An O atom (bonded to 3 In and 1 Ga; 3.52 Å from the defect) at interstitial H (charge -1; as H on metal; nearest metals Ga at 1.6 Å, Zn at 2.0 Å, Ga at 2.6 Å, Zn at 3.1 Å and In at 3.2 Å) in InGaZnO₄ (amorphous, low density, 5.53 g/cm³) was studied in HSE06 on r2SCAN geometries (remark: such values missed their lab check; a learned potential made the glass; usually not the lowest form at this charge), where its ¹⁷O quadrupolar coupling constant C_Q equals 2.94 MHz.